Simulation summary

| Formula | Space group | Case | Theory | Remark | Result |
|---|---|---|---|---|---|
| Pb2CdSnTe4 | R3m, rhombohedral | -1.5% uniaxial strain along [0001], other dimensions held | PBEsol | - | strain energy per atom 1.537 meV per atom; σ (uniaxial, tension positive) -0.995 GPa |
| VPtGa | Cmcm | -4.5% uniaxial strain along [010] | HSE06 | doubtful | strain energy per atom 24.20 meV per atom |
| SC16 gallium monoarsenide | Pa-3, cubic | +0.8% biaxial strain in the (001) plane | r2SCAN | - | strain energy per atom 1.169 meV per atom; mean in-plane stress (negative in compression) 1.143 GPa |
| Hf3InP | Cmcm, orthorhombic | +1.6% uniaxial strain along [010] | MACE-MPA-0 (machine-learned potential) | - | strain energy per atom 0.875 meV per atom; σ (uniaxial, tension positive) 0.857 GPa |
| L12 VPt3 | - | +3% biaxial strain in the (001) plane | MEAM (force field) | - | strain energy per atom 30.48 meV per atom; mean in-plane stress (negative in compression) 13.76 GPa |
| Ca2Rh3Zn | R-3m | -1% uniaxial strain along [0001] | PET-MAD-S 1.6 (machine-learned potential) | - | strain energy per atom 1.009 meV per atom; σ (uniaxial, tension positive) -1.776 GPa |
| ordered ScNbFeSi0.5Ge1.5 | Cm, monoclinic | -1.5% biaxial strain in the (100) plane | PET-MAD-S 1.6 (machine-learned potential) | - | strain energy per atom 5.355 meV per atom; mean in-plane stress (negative in compression) -3.693 GPa |
| calcium dihydride | Fm-3m, cubic | -0.5% biaxial strain in the (001) plane | PET-MAD-S 1.6 (machine-learned potential) | - | strain energy per atom 0.222 meV per atom; mean in-plane stress (negative in compression) -0.515 GPa |
| vacancy-ordered double perovskite Rb2SeBr6 | Fm-3m, cubic | -1.2% uniaxial strain along [111] | PBEsol | - | strain energy per atom 0.371 meV per atom; σ (uniaxial, tension positive) -0.279 GPa |
| WFeB2 | Pnma | -1% uniaxial strain along [001] | PET-OMat-S (machine-learned potential) | - | strain energy per atom 1.155 meV per atom; σ (uniaxial, tension positive) -4.096 GPa |
| Mg6SnO8 | Fm-3m, cubic | -0.75% biaxial strain in the (001) plane | PBEsol | - | strain energy per atom 1.081 meV per atom; mean in-plane stress (negative in compression) -1.967 GPa |
| In5GaSb5As | P3m1, trigonal | +1.5% biaxial strain in the (0001) plane | PET-OMAD-S+D3(BJ) (machine-learned potential) | - | strain energy per atom 4.109 meV per atom; mean in-plane stress (negative in compression) 1.391 GPa |